DFT results

Crystal & Space group & System & Functional & Remark & Result \\
\hline
Zr2CoGa3 & - & film, in (10-10) orientation,, thickness ≈ 9 Å, indices referred to the ordered cell, Si substituted for the outermost Ga & PBEsol & - & mean distance to the nearest neighbour 2.631 Å; height between the outermost atoms 7.473 Å; distance from a replaced site to the nearest atom of the rest of the film 2.437 Å \\
SrPdSb & P6_3/mmc & (11-20) face, film 11.2 angstroms in thickness & HISS & doubtful: it includes the strain energy of another functional's geometry & surface energy 0.95 J/m² \\
Mn3Co2 & C2/c & - & r2SCAN & - & bulk modulus 307 GPa \\
MgCd4Zn3S8 & P3m1 & In substituting for Zn (site 3 of 3), 16.7% In & HSE06 & doubtful: the moment doesn't fit the electron count, so bands are partly filled on this k-mesh & calculated widest gap near the Fermi level 0.833 eV; calculated gap between filled and empty levels 0.000 eV; net spin moment of the cell 0.778 μB; largest spin moment on one atom 0.240 μB \\
MgCd2ZnTe4 & Pmm2 & neutral missing Mg atom, 32-site supercell, all Δμ = 0 relative to the elemental phases & PBEsol & - & formation energy 3.43 eV \\
Hf2NbS3Te3 & P3m1 & neutral missing Te atom (site 3 of 3), 36-site supercell, all Δμ = 0 relative to the elemental phases & LDA & doubtful: it includes the strain energy of another functional's geometry & formation energy 3.18 eV \\
Pt2Pd & I4/mmm & (110) face, film 7.8 angstroms in thickness & r2SCAN+D3(BJ)-ATM & - & calculated band gap 0.00 eV \\
TeSe2 & C2/m & - & r2SCAN+D3(BJ) & - & volume 28.2 Å³ per atom \\
CoAl3 & P42/mnm & (100) surface, 9.3 Å film & PBEsol & - & surface energy 2.11 J/m² \\
V3Cu & Cmmm & (010) surface, 9.7 Å film & rMS-RPBEl & - & density of states within about 0.2 eV of the Fermi level 1.042 states/eV per atom \\
ZrV2Ge2 & P4/mbm & - & r2SCAN+rVV10 & - & density of states within about 0.4 eV of the Fermi level 0.579 states/eV per atom \\
SrAg2GaSn & Imm2 & (010) face, film 6.7 angstroms in thickness & r2SCAN+SOC & - & surface energy 0.78 J/m² \\
NpPd2Ge2 & I4/mmm & - & r2SCAN & - & formation energy -0.68 eV per atom \\
Ba2Sr2Cu & P4/mmm & - & PET-OMAD-S (machine-learned potential) & - & bulk modulus 14 GPa \\
TaS5 & P2_1/m & - & r2SCAN & doubtful: it includes the strain energy of another functional's geometry & formation energy -0.56 eV per atom \\
Ba8N4BrClI2 & P2/m & - & HSE06 & - & formation energy -1.27 eV per atom \\